Li4YZnP3 (space group R3m) by hybrid DFT (HSE06) -> least vertical distance from the electrons' band to the next, near its edge, in HSE06, up to 5 eV 1.48 eV, limited density-of-states mass of the electrons in HSE06 1.39 mₑ
TiTa3B8 (space group P6/mmm) by DFT (r2SCAN) -> energy of formation -0.81 eV/atom
CoAl(BO3)2 (space group R32), spin polarisation off by DFT (r2SCAN) -> density 4.30 g/cm³, cohesive energy 6.19 eV/atom
Ti3P2Se (space group P63/mmc) by linear response in r2SCAN -> electron-phonon coupling λ 0.30
BaPb7Sn7TeO24 (space group R3), temperature: 300 by Boltzmann equation in PET-MAD, on a structure that the potential relaxed and DFT didn't -> share of the lattice thermal conductivity that is tunnelling between modes at 300 K by the Boltzmann equation in a learned potential 23.60 %, share of the heat-carrying phonons' scattering that is by four-phonon collisions at 300 K by the Boltzmann equation in a learned potential 5.8 %, free path beyond which half of the heat is carried at 300 K by the Boltzmann equation in a learned potential 28.7 nm, lattice thermal conductivity along a at 300 K by the Boltzmann equation in a learned potential 2.24 W/(m K), lattice thermal conductivity along b at 300 K by the Boltzmann equation in a learned potential 2.24 W/(m K), lattice thermal conductivity along c at 300 K by the Boltzmann equation in a learned potential 0.64 W/(m K)
MgTaN2 (space group I41/amd) by r2SCAN, for the best-conducting or the mean polarisation -> energy of the lowest plasmon for the best-conducting or the mean polarisation 2.39 eV
ordered Ga0.75Al0.25P (space group P-43m) by hybrid DFT (HSE06) -> lattice thermal conductivity along a at 300 K by the Boltzmann equation in HSE06 62.15 W/(m K), lattice thermal conductivity along b at 300 K by the Boltzmann equation in HSE06 62.15 W/(m K), lattice thermal conductivity along c at 300 K by the Boltzmann equation in HSE06 62.15 W/(m K), free path beyond which half of the heat is carried at 300 K by the Boltzmann equation in HSE06 868.6 nm, mean lattice thermal conductivity with one isotope of each element at 300 K by the Boltzmann equation in HSE06 64.34 W/(m K), share of the heat-carrying phonons' scattering that is by four-phonon collisions at 300 K by the Boltzmann equation in HSE06 8.5 %
orthorhombic WO2 (space group Pnma), temperature: 300 by DFT (r2SCAN) -> lattice thermal conductivity along c at 300 K by the Boltzmann equation in r2SCAN 20.85 W/(m K)
Rb2Sc(HPO3)2Cl (space group P-3m1) by DFT (r2SCAN) -> net moment 0.00 μB/atom
Cr2Ti3GeO11 (space group P-1) by r2SCAN+U, with HSE06's ε∞ -> static permittivity 26.4
Pb6SnAs7 (space group R-3) by DFT (r2SCAN) -> density 8.62 g/cm³, cohesive energy 2.88 eV/atom, states at Fermi level 0.398 per eV per atom
Hg2Ta2O7 (space group Fd-3m) by r2SCANh -> electronic permittivity 5.62, lowest optical vibration at Γ 45 cm⁻¹, highest vibration at Γ, with the longitudinal shift 920 cm⁻¹
infinite-layer CaCuO2, temperature: 300 by r2SCAN+U -> share of the heat-carrying phonons' scattering that is by four-phonon collisions at 300 K by the Boltzmann equation in r2SCAN+U 14.9 %, free path beyond which half of the heat is carried at 300 K by the Boltzmann equation in r2SCAN+U 9.4 nm, rise in the lattice thermal conductivity in r2SCAN+U at 300 K with one isotope of each element 1.4 %
Ga2Ti3V2O12 (space group C2/m) by r2SCAN+U -> net moment 0.00 μB/atom
Cs2GeTe3 (space group P-1) by hybrid DFT (HSE06) -> net moment 0.00 μB/atom
(C2H6)(CH4)(HCl)2(PBrF2) (space group P1), (11-1) surface plane by r2SCAN+rVV10 (remark: perhaps lowered by a distortion) -> surface energy 0.09 J/m2
ZrTaB4 (space group R-3m) by DFT (r2SCAN) -> volume 10.0 Å³/atom
CsNdCuTe3 (space group P21/m) by r2SCAN, from the optical spectrum -> plasma energy of the free electrons 1.67 eV
CuAu2TaTe4 (space group P-42c) by derived from AMSET without the carriers' screening of phonons (r2SCAN's bands fitted to HSE06's, with spin-orbit coupling), and from the phonons' Boltzmann equation (r2SCAN) -> peak figure of merit with electrons at 600 K for the lattice scaled from 300 K 0.55
GeSi4O2S4 (space group I-4m2) by DFT (r2SCAN) -> energy of formation -1.09 eV/atom
Zr3O (space group R-3c) by DFT (r2SCAN) -> net moment 0.00 μB/atom
V5P3N (space group P63/mcm) by DFT (r2SCAN) -> calculated band gap 0.00 eV
Cs2S2O6 (cesium dithionate) (space group P63mc), (0001) surface plane by r2SCAN+rVV10 -> surface energy 0.22 J/m2
Sm2Zr3O9 (space group P-1), no spin by DFT (r2SCAN) -> volume 12.9 Å³/atom
NbB4 (space group P63/mmc) by DFT (PBEsol) -> density 5.23 g/cm³, energy above competing phases 246 meV/atom, states at Fermi level 0.29 per eV per atom
Cu3In2GaO6 (space group C2/m) by r2SCAN+U -> energy of formation -1.46 eV/atom
Co3Ni7 (space group C2/m) by phonons alone in PBEsol, with the spins held in order, at 300 K -> phonon-limited mean free path of electrons at 300 K 72.2 nm, phonon-limited resistivity at 300 K 1.95 μΩ cm; vs measured: Co3Ni7 (Fm-3m): resistivity = 26 μΩ cm (298 K)
fergusonite lanthanum niobate (space group C2/c) by r2SCAN with independent particles and HSE06's gap, at 589 nm -> birefringence at 589 nm, if that lies below the direct gap 0.089, refractive index at 589 nm, if that lies below the direct gap 2.12
Cs2CeO3 (space group Cmc21) by DFT (r2SCAN) -> energy of formation -2.52 eV/atom
MgSc2S3 (space group Immm) by r2SCAN+rVV10, for the best-conducting or the mean polarisation -> energy of the lowest plasmon for the best-conducting or the mean polarisation 2.37 eV
Cs2HgCdBr6 (space group Fm-3m) by DFT (r2SCAN) -> volume 34.6 Å³/atom
BeB2CN4 (space group I-42m) by hybrid DFT (HSE06) -> net moment 0.00 μB/atom